Calculations on Cu on B's site in cubic BN (charge -1, spin 1/2, about Cs symmetry, nucleus: B with 4 N at 1.51 to 1.59 Å, 2.58 Å from the atom with the most spin, mean of 2 alike, the higher in isotropic coupling's size of 2 such) with PBEsol on HSE06 geometries yield an isotropic component of the boron-11 hyperfine interaction of -2.41 MHz, a ¹¹B anisotropic hyperfine constant b (A∥ = a + 2b) of 0.97 MHz, a ¹¹B quadrupolar coupling constant C$_Q$ of -0.53 MHz and an integrated spin magnetization in the atom's Voronoi volume of 0.004 electrons.